Calculated properties

* α-Al₂O₃ in R3̄c, Cl–H defect pair (Cl_O–Hᵢ), defect charge 0, C1 point symmetry: r2SCAN meta-GGA bond length H-Al (the shortest at the defect, 80-site cell, one k-point) 1.549 Å, net spin moment 0 μB